First-principles data

Task: estimate the DFT (PBEsol) result for LiCa5Zn5Sn (Imm2).
Answer: density of states within about 0.4 eV of the Fermi level 0.549 states/eV per atom, shear modulus (Hill average) 19.54 GPa, Young's modulus (Hill average) 49.72 GPa, Poisson's ratio (Hill average) 0.272, longitudinal speed of sound in a polycrystal 3.950 km/s and transverse speed of sound in a polycrystal 2.209 km/s

Q: What does HSEsol give for an indium-on-gold substitution (In_{Au}) in Ba2AuAg3Sn4 (P-4m2) (substitution level 1/4)?
A: The density of states within about 0.4 eV of the Fermi level is 0.377 states/eV per atom.